With r2SCAN meta-GGA, we obtain for the Zn2Si2As3P (100) surface [C2] (terminated by a half-occupied layer of As over ZnSi) a surface energy of 1.0 J/m².